First-principles data

Compound & Symmetry & Case & Method & Result \\
\hline
alpha-manganese(II) molybdate & - & temperature: 300, grain: 20 & Boltzmann equation in PET-OMat, on a structure that the potential relaxed and DFT didn't & mean width of the phonons, as a share of their frequency, at 300 K by the Boltzmann equation in a learned potential 7.45 %; share of the lattice thermal conductivity that is tunnelling between modes at 300 K by the Boltzmann equation in a learned potential 33.99 %; share of the heat-carrying phonons' scattering that is by four-phonon collisions at 300 K by the Boltzmann equation in a learned potential 22.2 %; free path beyond which half of the heat is carried at 300 K by the Boltzmann equation in a learned potential 9.1 nm \\
bismuth tin telluride BiSn$_{3}$Te$_{4}$ & R$\bar{3}$m, no. 166 & - & r²SCAN+rVV10 & net magnetic moment 0.0 μB/atom \\